Calculated properties

At the PBEsol level, GaAl$_{4}$AsSb$_{4}$ (No. 44) shows a hole effective mass (harmonic mean over directions) of 0.147 m_0.
According to AK13, chalcopyrite cadmium tin diphosphide (+1.8% [110]/[001] shear strain) has a hole effective mass (harmonic mean over directions) of 0.281 m_0.